Calculated properties

We ran HSE06@PBE on the (110) surface of anatase HfO2 (I41/amd) (4.2 Å film) and found that its computed band-gap energy is 4.45 eV. Measurements on bulk HfO2 (monoclinic, P21/c) find a band gap of 5.7 eV.